| crystal | symmetry | system | functional | result |
|---|---|---|---|---|
| Al2S3 | #167 | - | DFT (PBEsol) | hole mass (harmonic mean over directions) 0.656 m_e |
| GaIn2BN4 | #6 | - | DFT-LDA | hole mass (harmonic mean over directions) 0.300 m_e |
| LaZnPO | #129 | - | r2SCAN meta-GGA | hole mass (harmonic mean over directions) 0.439 m_e |
| ordered MoS0.25Se1.75 | #6 | +2% [100] uniaxial strain, lateral dimensions fixed | rVV10 | hole mass (harmonic mean over directions) 0.915 m_e; energy relative to the unstrained cell 4.148 meV/atom; uniaxial stress, positive in tension 3.098 GPa |